Q: What does HSE06 hybrid DFT give for a (010)-oriented yttrium disulfide surface (C2/m) (4.3 Å slab)?
A: The calculated band gap is 3.06 eV.

Task: estimate the r2SCAN+D3(BJ) result for a (010)-oriented Cu2La2O5 surface (Pbam) (10.4 Å slab).
Answer: calculated band gap 0.00 eV

Q: What does HSE12 give for a (100)-oriented Zn4CdSSe4 surface (I-4m2) (6.0 Å slab)?
A: The calculated band gap is 2.87 eV.

Q: What does HSE06 hybrid DFT give for a (110)-oriented Cu4Pd5 surface (I4/mmm) (11.4 Å slab)?
A: The calculated band gap is 0.00 eV.

Task: estimate the DFT (PBEsol) result for a (110)-oriented LiCsSeO4 surface (F-43m) (8.6 Å slab).
Answer: calculated band gap 3.57 eV

Q: What does SG4 give for a (0001)-oriented CuAg3 surface (P63/mmc) (9.1 Å slab)?
A: The calculated band gap is 0.00 eV.

Task: estimate the HSEsol+SOC result for a (100)-oriented Cu2LuSi2 surface (I4/mmm) (5.8 Å slab).
Answer: calculated band gap 0.00 eV
In experiments on bulk Cu2LuSi2 (I4/mmm), the band gap is 0 eV (a metal, no gap).

Task: estimate the HSE06 hybrid DFT result for the (100) surface of In2Ga3Sb5 (I-4m2) (8.9 Å film).
Answer: calculated band gap 1.02 eV
In experiments on bulk Ga0.6In0.4Sb (alloy, F-43m), the band gap is 0.4 eV (polycrystal, 300 K, electrical and optical).